Calculated properties

## isolated system of one neutral cadmium atom and one neutral cesium atom, unrestricted formalism, lowest electronic state obtained
scalar-relativistic r²SCAN results
number of spin-up minus spin-down electrons with the atoms 1.5 Å apart: 1
number of spin-up minus spin-down electrons with the atoms 1.6 Å apart: 1
number of spin-up minus spin-down electrons with the atoms 1.8 Å apart: 1
number of spin-up minus spin-down electrons with the atoms 2 Å apart: 1
number of spin-up minus spin-down electrons with the atoms 2.2 Å apart: 1
number of spin-up minus spin-down electrons with the atoms 2.4 Å apart: 1

## gas-phase formation of AlH(CH3)Cl and Al(CH3)Cl2 from AlH(CH3)2 and AlCl3 via ligand exchange
ωB97X-D3(BJ) results
ΔS of reaction at 1 bar and 298 K: 14.1 J/(mol K)
ΔZPE of reaction: 1.7 kJ mol⁻¹

## monoclinic (P21/c) HfO2 with Mg on 3.12% of the cation sites and compensating vacancies on 1.56% of the O sites, clamped to the polar phase's (111) plane at +2% biaxial strain, in its own lowest orientation, one quasi-random Hf31MgO63 cell
HSE06 on r²SCAN+rVV10 geometries results
remark: not checked against measurements
ΔE_HOMO relative to the polar Pca2_1 film, aligned at the anions: -0.14 eV
conduction band minimum relative to that of the polar Pca21 film (aligned at the anions): -0.04 eV

## amorphous oxide with a metal composition of In:Ga:Zn = 4:2:3, O atom (bonded to 2 Ga and 2 Zn; 3.75 Å from the defect) at an O vacancy (charge +2; the missing O was bonded to 2 In, 1 Ga and 1 Zn; nearest metals Ga at 2.0 Å, In at 2.1 Å, In at 2.5 Å, Zn at 2.6 Å and Zn at 3.2 Å)
r2SCAN meta-GGA results
remark: such values missed their lab check; a learned potential made the glass
¹⁷O NMR quadrupolar coupling parameter C_Q: -2.54 MHz
η (EFG): 0.65

## gaseous NHEt, name: ethylaminyl radical
ωB97M-V//ωB97X-D3(BJ) results
N 2p character of the added electron's orbital in the geometry-optimised anion: 85 %
H 1s character of the added electron's orbital in the geometry-optimised anion: 11 %
rms radius of the added electron's orbital at the anion equilibrium geometry: 1.4 Å

## amorphous oxide with a metal composition of In:Ga:Zn = 3:2:1, O atom (bonded to 2 In, 1 Ga and 1 Zn; 3.26 Å from the defect) at an O vacancy holding one H (charge +1; as H on metal; the missing O was bonded to 3 In and 1 Ga; nearest metals Ga at 2.1 Å, In at 2.2 Å, In at 2.3 Å, In at 2.6 Å and Zn at 3.6 Å)
r2SCAN meta-GGA results
remark: not checked against measurements; a learned potential made the glass; without the cell's charged background, about 0.2 eV higher per unit of positive charge; with the core hole its sign may differ
initial-state ΔBE(O 1s) vs. the O mean in the defect-free film: 0.13 eV
ΔE_B(O 1s, initial state) with respect to the same site in the defect-free cell: -0.03 eV

## reaction Si(OH)3-OGa(OH)2(H2O) + HF2⁻ (aqueous Si–O cleavage, Ga silicate cluster model), 3 additional explicit water molecules, 1 M etchant, associative mechanism
ωB97M-V/C-PCM//B3LYP-D4 results
remark: this method missed its lab check; the metal has fewer neighbors than in many solids, so may react far more easily than its film; the metal may hold too few waters; forms with a further bridge, which can be much lower, were left out
overall free-energy barrier ΔG‡ (25 °C, largest climb from the reactants or any earlier minimum): 36.4 kJ mol⁻¹
log10 of the Eyring rate constant per bond (s⁻¹) at 25 °C and 1 M etchant: 6.4

## hydroxyl-terminated hexagonal La2O3(0001) with a surface OH density of 10.0 nm⁻², C atom (in C6H18HfN3; bonded to 3 H and N; one of 6 alike) of the adsorbed product of the step O-H* + Hf(NMe2)4 → O-Hf(NMe2)3* + HNMe2, areal coverage of 0.83 per square nanometer
HSE06 ΔSCF on r²SCAN+rVV10 geometries results
remark: its lab check passed, but had no case like this; one of several forms of this termination; the surface is metastable, as it has a lower form; the product may have lower forms; a little less sure, as it converged slowly
C 1s core-level binding energy (CLBE, from the surface's pre-adsorption vacuum level, aligned to one measured peak): 288.95 eV

## Mo growth on Mo(110) by thermal ALD with sequential exposures to MoO2I2 and AlH3(N(CH3)3), doses: 10 Pa for 2 s then 100 Pa for 10 s, with 5 s purges
a mean-field microkinetic model on RPBE//rev-vdW-DF2 (worse than guessing on published processes) results
remark: this model missed its lab check; saturation is unsure, as dense layers rebuild the surface; the cycles deposit an excess of the co-reactant's metal, with solid Al2O3 favoured; the co-reactant alone keeps depositing its own metal
net Mo GPC at 200 °C: 0.00 atoms/nm²
net Mo GPC at 300 °C: 0.00 atoms/nm²
net Mo GPC at 400 °C: 0.00 atoms/nm²

## the reaction Mo(NH2)F2* → MoF2* + NH2* on Mo/N-terminated β-Mo2N(001)
harmonic transition-state theory on rev-vdW-DF2 results
remark: this method missed its lab check on barriers
200 °C forward rate constant, log10(k/s⁻¹): 4.2
300 °C forward rate constant, log10(k/s⁻¹): 5.7
400 °C forward rate constant, log10(k/s⁻¹): 6.8
log10 of the reverse rate constant in s⁻¹ at 300 °C, per site at unit coverages: 8.6

## 5-layer stack of MoS2 in AbA BcB CaC AbA CaC stacking, stacking written from the bottom layer up, anion sites capitalized
DFT-LDA results
remark: not checked against measurements
theoretical E_g: 0.76 eV

## formation of the Cl⁺ fragment ion from gaseous ScCl2Br⁺ by neutral loss of ScClBr
ωB97M-V//ωB97X-D3(BJ) results
remark: not checked against measurements
D(0 K): 7.58 eV